Within rVV10, a sheet of TeSe2 [C2/m] (3 layers) is found to have a harmonic average of the effective mass of holes over crystal directions of 0.203 mₑ. K2TaNbO6 [Imm2, No. 44] was studied in optB88-vdW (remark: doubtful), where its harmonic average of the effective mass of holes over crystal directions equals 1.490 mₑ.